| Formula | Symmetry | Functional | Remark | Mixing energy relative to TiSi2O6 and TiSn2O6 in the C2 structure [meV atom⁻¹] |
|---|---|---|---|---|
| TiSnSiO6 | P1 | r2SCAN meta-GGA | doubtful: the cell and its end members may not have kept one structure | 78.28 |